DFT results

We ran PBEsol on the point defect Ge_In in In1 Mn2 O6 Sc1 (No. 146) (1 in 4) and found that its net spin moment of the cell is 33 μB and its largest spin moment on one atom is 3.848 μB.
When the neutral point defect V_Ga (site 1 of 3) in ordered Ga0.5Al0.5As (No. 156) (48-atom cell) is calculated with PBEsol+D3(BJ), the calculated gap between filled and empty levels is 0.000 eV.
We ran rVV10 on the neutral point defect H_i in S8 Ta1 V2 W1 (No. 187) (36-atom cell, from the pure elements) and found that its defect formation energy is 0.1 eV.
We ran r2SCAN on the neutral point defect Sn_S (next to 3 Pt) in Pt1 S2 Se8 Sn4 (No. 156) (45-atom cell, from the pure elements) (remark: doubtful: it includes the strain energy of another functional's geometry) and found that its defect formation energy is 0.6 eV.
We ran AM05 on the B1 C2 Cs1 F8 (010) surface (No. 11) (3.8 Å film) and found that its ionization potential is 6.6 eV.
We ran HSE06 on the (110) surface of Ti2Ag5 (I4/mmm) (8.2 Å film) and found that its density of states within about 0.2 eV of the Fermi level is 0.514 states/eV per atom.
We ran r²SCAN-L on PtPd8Sn2 (Immm) and found that its density of states within about 0.4 eV of the Fermi level is 0.583 states/eV per atom.
We ran HSE06 on the Ag1 Au2 Cu1 In1 (11-20) surface (No. 160) (8.9 Å film) and found that its work function is 4.3 eV.
When a neutral S vacancy (site 2 of 3) in CdZn3S3Se (Pmm2) (32-atom cell) is calculated with HSE06, the calculated widest gap near the Fermi level is 2.497 eV and the calculated gap between filled and empty levels is 2.497 eV.
We ran mBEEF on a (010)-oriented film of Ag1 Au5 Sc6 (about 7 Å thick ({110} on the underlying cubic axes), with Cu for the outermost Au) and found that its work function is 3.4 eV.
When the Co5 Ni1 Rh1 (11-20) surface (No. 160) (3.8 Å film) is calculated with r2SCAN, the work function is 4.3 eV.
When the point defect Pb_In (site 3 of 3) in Ca2 In8 Sn1 (No. 65) (1 in 24) is calculated with HSE06, the density of states within about 0.4 eV of the Fermi level is 0.443 states/eV per atom.